[r²SCAN+rVV10] amorphous Al2O3 with 7.2 OH per nm², reaction [C5H7O2]* + Mo(NtBu)2(NMe2)2 → NMe2* + [C5H7O2]Mo(NtBu)2(NMe2)* (Mo(NtBu)2(NMe2)2 = bis(tert-butylimido)bis(dimethylamido)molybdenum) at a full inhibitor layer of acetylacetone (enol) (bound by Hacac + OH* → C5H7O2* + H2O; 3.6 per nm²), less one molecule per cell,, 1.11 nm² cell (remark: not checked against measurements; one patch of a glass that a learned potential made; the slab has a lower form): E(adsorbed products) − E(separated reactants) = 0.67 eV
[RPBE//rev-vdW-DF2] reaction Mo((CH3)3CN)(N(CH3)2)2* → Mo(N(CH3)2)2* + (CH3)3CN* on Mo(110) (remark: this method puts whole depositions too far uphill): reaction energy E_rxn, non-interacting separate adsorbates = -1.13 eV
[optB88-vdW//rev-vdW-DF2] reaction MoF6* + Si* → MoF5* + SiF* on Si-terminated tetragonal MoSi2(112) (remark: this method puts whole depositions too far uphill; the surface itself rearranges): reaction energy E_rxn, non-interacting separate adsorbates = -0.50 eV
[r²SCAN+rVV10] adsorbate-free Si(001)-2×1 with SB steps in the rebonded configuration, reaction GeH2(g) → GeH2* (addition to dangling bonds; the Ge atom bridges the two sites) at the two atoms of the upper terrace's last dimer (bare Si and bare Si), A = 4.73 nm² per surface cell (remark: not checked against measurements; other bonds change too; the product isn't quite the equation's; the steps were kept buckled, though a level form with spins is lower in some methods): ΔE_rxn from the separated reactants to the product = -2.86 eV
[r²SCAN+rVV10//rev-vdW-DF2] reaction CH3O* + NH3* → CH3OH* + NH2* on N-terminated ε-TaN(10-11) (remark: not checked against measurements): reaction energy E_rxn, non-interacting separate adsorbates = 0.59 eV
[optB88-vdW//r²SCAN+rVV10] (2×1)-reconstructed Si0.5Ge0.5(100) with each dimer atom capped by one H, reaction Ge-H* + SiH2Cl2 → Ge-Cl* + SiH3Cl, A = 1.22 nm² per cell (remark: not checked against measurements; one random arrangement of the alloy): E(adsorbed products) − E(separated reactants) = -0.27 eV, energy of the separated products relative to the separated reactants = 0.05 eV, energy cost of desorbing the volatile by-product = 0.32 eV
[r²SCAN+rVV10//rev-vdW-DF2] the reaction Ni(Me-amd)* → Ni* + Me-amd* on Al/Ni-terminated NiAl(110) precovered with 12.8 Al per nm², 0.94 nm² cell, Me-amd: N,N'-dimethylacetamidinate (remark: this method puts whole depositions too far uphill): reaction energy E_rxn, non-interacting separate adsorbates = -0.48 eV
[rev-vdW-DF2] the reaction SiCl2N(CH3)2* → SiClN(CH3)2* + Cl* on Si-terminated TiSi(210) (axes b < c < a) (remark: not checked against measurements): reaction energy E_rxn, non-interacting separate adsorbates = -0.15 eV